r2SCAN+rVV10 gives KPdPaTe3 [Cmcm, no. 63] a main component Vzz of the EFG tensor at K of -0.26 ×10²¹ V/m², a quadrupole asymmetry parameter for potassium of 0.81, a magnitude of e²qQ/h at the K site of 0.377 MHz and a maximum potassium nuclear quadrupole resonance (NQR) frequency of 0.208 MHz.
r²SCAN predicts that La3Pd4Ge2Si2 [Immm, no. 71] has a main component Vzz of the EFG tensor at Ge of -0.88 ×10²¹ V/m², a quadrupole asymmetry parameter for germanium of 0.36, a magnitude of e²qQ/h at the Ge site of 4.16 MHz, a maximum germanium nuclear quadrupole resonance (NQR) frequency of 0.686 MHz, a main component Vzz of the EFG tensor at Si of 1.43 ×10²¹ V/m² and a quadrupole asymmetry parameter for silicon of 0.94.
r2SCAN+rVV10 predicts that Gd6CoTe2 [P-62m, no. 189] has a main component Vzz of the EFG tensor at Co of 10.7 ×10²¹ V/m², a quadrupole asymmetry parameter for cobalt of 0.00, a magnitude of e²qQ/h at the Co site of 109 MHz, a maximum cobalt nuclear quadrupole resonance (NQR) frequency of 23.4 MHz, a main component Vzz of the EFG tensor at Te of -9.47 ×10²¹ V/m² and a quadrupole asymmetry parameter for tellurium of 0.00.
r2SCAN+rVV10 predicts that Ba2Sr2Bi2Se [I4/mmm] has a main component Vzz of the EFG tensor at Ba of -11.0 ×10²¹ V/m², a quadrupole asymmetry parameter for barium of 0.00, a magnitude of e²qQ/h at the Ba site of 63.0 MHz, a maximum barium nuclear quadrupole resonance (NQR) frequency of 31.5 MHz, a main component Vzz of the EFG tensor at Sr of -11.0 ×10²¹ V/m² and a quadrupole asymmetry parameter for strontium of 0.20.